{"compound": "IrWO5", "space_group": "Amm2", "system": "biaxially strained by +1.6% in the (001) plane, cell otherwise fixed", "method": "GGA-PBE", "magnetization M [μB per atom]": 0.00}
{"compound": "magnesium germanium nitride", "space_group": "R-3m", "system": "biaxially strained by +2% in the (0001) plane, cell otherwise fixed", "method": "r²SCAN", "average ε∞": 6.050, "direction-averaged n(0)": 2.460, "birefringence (ne − no)": -0.240}
{"compound": "La5YO9", "space_group": "P3m1", "system": "under biaxial strain of -2.4% in the (0001) plane", "method": "GGA-PBE", "V/N [Å3/atom]": 15.8}
{"compound": "Cd2MgWO6", "space_group": "I4/m", "method": "LDA (VWN)", "effective mass of electrons [m₀]": 0.32}